Formula, Case, Functional, Remark, Electron injection barrier shift (positive = EWF increase) [eV]
"interstitial hydrogen in an amorphous HfO2–amorphous SiO2 dielectric stack between TiN(001) electrodes, O-rich by 1.7 atoms per nm²", "4.0 Å from the electrode's outer plane at interface 1 (with the amorphous HfO2), in the amorphous HfO2, 8.6×10¹³ per cm²", hybrid DFT (HSE06), one site in one model; includes a wider rearrangement of the stack; another form of the defect shifts it differently; only its sign was checked against measurements, -0.05